crystal	symmetry	functional	energy of mixing from HgS and HgSe in the F-43m structure [meV/atom]
Hg4SeS3	P-43m	WC	4.500
cubic Hg<sub>4</sub>Se<sub>3</sub>S	P-43m, #215	WC	3.970